First-principles data

PtSi (space group Pnma), antisite disorder, long-range order parameter 0.90, where 1 is ordered and 0 random by DFT-PBEsol (remark: the perfect host distorts too) => typical distance from Pt to the nearest Pt 2.83 Å, typical distance from Pt to the nearest Si 2.41 Å, typical distance from Si to the nearest Si 2.80 Å